Simulation summary

We ran r2SCAN on monolayer Ga2O3 in the α-In2Se3 structure (in a form that is polar, but stacked as AbBaC, on its own relaxed lattice) (remark: not checked against measurements) and found that its energy relative to the polar form is 2.26 meV per 5-atom cell.